Computed values

1. NaSbTe2 in R-3m, temperature: 300, doping: 21: r2SCAN with spin-orbit coupling conductivity effective mass m*c at room temperature for an electron concentration of 10²¹ cm⁻³ 0.61 m_e, doping-optimized n-type power factor at room temperature for a 10 fs scattering time 3.1 μW/(cm K²), maximum n-type power factor along the best axis at room temperature (τ = 10 fs) 5.4 μW/(cm K²), m*_cond (p = 10²¹ cm⁻³, T = 300 K) 0.77 m_e, maximum p-type power factor at room temperature (τ = 10 fs) 47.9 μW/(cm K²), maximum p-type power factor along the best axis at room temperature (τ = 10 fs) 61.3 μW/(cm K²)